First-principles data

Formula, Symmetry, Functional, Formation enthalpy [eV/atom]
SnGe2Si, "I-42d, no. 122", r²SCAN+rVV10, 0.04
Sc2BiO, "P63/mmc, no. 194", r²SCAN+rVV10, -1.74